Task: estimate the r2SCAN ΔSCF on r2SCAN+rVV10 geometries result for a surface Ga atom (bonded to 3 N, and to 2 F of the adsorbate; level with the adsorbate-free surface's top heavy atom) beside intact adsorbed MoF6 on bare GaN(10-10) (coverage 1.01 per nm²) (remark: its lab check passed, but had no case like this).
Answer: Ga 2p3/2 relative binding energy (substrate line set to zero) 1.25 eV, Ga 2p3/2 initial-state shift vs. the substrate line 0.85 eV and core-hole screening contribution to the Ga 2p3/2 BE shift relative to the substrate signal 0.40 eV

Q: What does r2SCAN ΔSCF on r2SCAN+rVV10 geometries give for a surface Ga atom (bonded to 4 O, and to Cl of the adsorbate; 0.3 Å below the adsorbate-free surface's top heavy atom) beside intact adsorbed MoO2Cl2 on pristine (010) facet of β-phase Ga2O3 (coverage 0.73 per nm²) (remark: its lab check passed, but had no case like this; the surface is metastable, as it has a lower form; at best metastable, as a reacted form is lower)?
A: The Ga 2p3/2 relative binding energy (substrate line set to zero) is -0.02 eV, the Ga 2p3/2 initial-state shift vs. the substrate line is 0.06 eV and the core-hole screening contribution to the Ga 2p3/2 BE shift relative to the substrate signal is -0.08 eV.